Compound, Symmetry, System, Method, Remark, Result, measured
AuCu2Li, #119, -, hybrid DFT (HSE06), -, lowest optical phonon at the zone centre (negative if imaginary) 97.73 cm⁻¹, -
Ni2CuSn, Pmmn, -, PET-OMat-S (machine-learned potential), -, lowest optical phonon at the zone centre (negative if imaginary) 74.13 cm⁻¹, -
Sc3Pd2Al4, #174, -, PET-OMAD-S (machine-learned potential), -, lowest optical phonon at the zone centre (negative if imaginary) 119.0 cm⁻¹, -
ZrW2MoC4, #12, -, MACE-MPA-0 (machine-learned potential), -, lowest optical phonon at the zone centre (negative if imaginary) -63.75 cm⁻¹, -
W2Co3Ag3, #38, -, PET-OMat-S (machine-learned potential), -, lowest optical phonon at the zone centre (negative if imaginary) 12.97 cm⁻¹, -
Au2AlGaSe4, #82, -, PET-OMAD-S (machine-learned potential), -, lowest optical phonon at the zone centre (negative if imaginary) -31.44 cm⁻¹, -
Cr3Al4, #139, -, PET-OMat-S (machine-learned potential), -, lowest optical phonon at the zone centre (negative if imaginary) 145.7 cm⁻¹, -
Mn2Ta2CSi2, #139, -, DFT (PBEsol), -, lowest optical phonon at the zone centre (negative if imaginary) 106.2 cm⁻¹, -
cubic potassium hexachlorotellurate, #225, -, DFT (PBEsol), -, lowest optical phonon at the zone centre (negative if imaginary) -45.66 cm⁻¹; mean electronic relative permittivity 3.467; long-wavelength refractive index (mean over directions) 1.862; birefringence (extraordinary less ordinary index) 0.000, -
LiMnBi, #129, -, DFT (r2SCAN), not the ground state, lowest optical phonon at the zone centre (negative if imaginary) 48.12 cm⁻¹, -
Na3RuF7, #8, -, DFT (PBEsol), -, lowest optical phonon at the zone centre (negative if imaginary) 45.01 cm⁻¹, -
carbon dioxide, #60, at 4 GPa, SevenNet-0+D3(BJ) (machine-learned potential), -, lowest optical phonon at the zone centre (negative if imaginary) 14.69 cm⁻¹, -
Sc4AgNi2Zn, #166, -, DFT (PBEsol), -, lowest optical phonon at the zone centre (negative if imaginary) 65.41 cm⁻¹, -
Fe5Ga4Si, #123, -, DFT (PBEsol), -, lowest optical phonon at the zone centre (negative if imaginary) 86.50 cm⁻¹, -
Rb2CuRhF6, Fm-3m, -, DFT (PBEsol), -, lowest optical phonon at the zone centre (negative if imaginary) 92.11 cm⁻¹, -
C17H10FN3O2, #2, at 1.5 GPa, PET-OMat-S+D3(BJ) (machine-learned potential), -, lowest optical phonon at the zone centre (negative if imaginary) 38.04 cm⁻¹, -
HfGeO4, I-4m2, -, SevenNet-0 (machine-learned potential), -, lowest optical phonon at the zone centre (negative if imaginary) 122.8 cm⁻¹, -
wurtzite magnesium selenide, -, -0.75% uniaxial strain along [1-100], DFT (PBEsol), -, lowest optical phonon at the zone centre (negative if imaginary) 52.86 cm⁻¹; mean electronic relative permittivity 4.725; long-wavelength refractive index (mean over directions) 2.174, "unstrained MgSe (halite type, Fm-3m): refractive index = 2.48 (at 589 nm); unstrained MgSe (rock-salt, Fm-3m): electronic permittivity = 5.95"
LaCoSb, #109, -, DFT (PBEsol), -, lowest optical phonon at the zone centre (negative if imaginary) 38.43 cm⁻¹, -
Na2Ba2UO2S4, #2, +1.5% biaxial strain in the (001) plane, DFT (PBEsol), -, lowest optical phonon at the zone centre (negative if imaginary) 71.83 cm⁻¹; mean electronic relative permittivity 5.205; long-wavelength refractive index (mean over directions) 2.281, -
TiFe2In, #123, -, MACE-MPA-0 (machine-learned potential), -, lowest optical phonon at the zone centre (negative if imaginary) 88.38 cm⁻¹, -
HfZr4In, #65, -, hybrid DFT (HSE06), -, lowest optical phonon at the zone centre (negative if imaginary) 101.0 cm⁻¹, -
C3H3IN2O3, #11, at 3 GPa, HSE06+D3(BJ), -, lowest optical phonon at the zone centre (negative if imaginary) 48.96 cm⁻¹, -
AgIn4, #166, -, DFT (PBEsol), -, lowest optical phonon at the zone centre (negative if imaginary) 17.54 cm⁻¹, -